Calculated properties

PET-OMat-S (machine-learned potential) run on CoAgCu4 (P4mm) finished: wavenumber of the lowest-lying optical phonon at the Brillouin zone centre (negative if imaginary) = 73.94 cm-1
MACE-MPA-0 (machine-learned potential) run on Pd10Pb2BiSb (I4/mmm) finished: enthalpy of formation = -0.29 eV/atom
PBEsol run on K2HF (R-3m), neutral K vacancy, 52-atom cell finished: total spin moment ms of the cell = 1 μ_B, maximum local spin moment = 0.139 μ_B
LDA run on Hf2RuAu6 (C2/m), (001) face, film 12.4 angstroms in thickness finished: D(E) averaged from about 0.2 eV below to about 0.2 eV above EF = 0.377 states/eV per atom
r2SCAN run on NbWTi2O8 (Cmm2), Nb_Ti[0] center (site 2 of 2), 24-atom supercell finished: average displacement of first-nearest-neighbor atoms away from the defect site = 0.012 Å, largest atomic shift in the host crystal = 0.067 Å
r2SCAN run on AuGaSe2 (I-42m), (101) face, film 5.1 angstroms in thickness finished: surface energy σ = 0.29 J m⁻²
r2SCAN run on VCr2 (I4/mmm), (001) face, film 12.9 angstroms in thickness (remark: doubtful) finished: workfunction = 3.70 eV
r2SCAN+SOC run on Ca2Au3Ga4Al (C222), Sn_Ga center (site 2 of 3), on 1 of 12 sublattice sites finished: D(E) averaged from about 0.4 eV below to about 0.4 eV above EF = 0.374 states/eV per atom
PBEsol+DMFT run on AlB2-type MnB2 (P6/mmm), Al substituting for Mn, 1 in 8 (remark: not the ground state) finished: largest long-lived d-shell local moment in the paramagnetic state = 2.446 μ_B, largest equal-time local magnetic moment of any d shell = 2.928 μ_B
r2SCAN run on CaZn2GaSi, film, in (100) orientation,, ca. 8 Å thick, in the ordered crystal's own setting (remark: doubtful) finished: D(E) averaged from about 0.2 eV below to about 0.2 eV above EF = 0.265 states/eV per atom
PBEsol run on In2Ga2Al3N7 (R3m), Si substituting for Al (site 2 of 3), 16.7% Si finished: calculated energy separation between the highest filled and lowest empty states = 0.000 eV
HSE06 run on IrGa4Al (I4/mcm) finished: volume = 16.7 Å3/atom
PBEsol run on MnFe2Ni3 (Amm2), (010) face, film 6.9 angstroms in thickness finished: D(E) averaged from about 0.2 eV below to about 0.2 eV above EF = 1.195 states/eV per atom, DOS spin polarization near EF = -34.38 %, maximum local spin moment = 3.671 μ_B
mBEEF run on Ti5Te8 (C2/m) finished: D(E) averaged from about 0.4 eV below to about 0.4 eV above EF = 0.741 states/eV per atom
HISS run on CoAsS (Pmn21), (010) face, film 9.1 angstroms in thickness finished: calculated band gap = 0.00 eV; vs lab value: bulk CoAsS (cobaltite, Pca21): band gap 0.5 eV
r2SCAN+rVV10 run on Co3AgCu3 (I4mm), Mn_Cu center (next to 4 Co and 8 Cu), on 1 of 15 sublattice sites finished: D(E) averaged from about 0.4 eV below to about 0.4 eV above EF = 0.533 states/eV per atom, DOS spin polarization near EF = -51.39 %, total spin moment ms of the cell = 31.52 μ_B, maximum local spin moment = 3.771 μ_B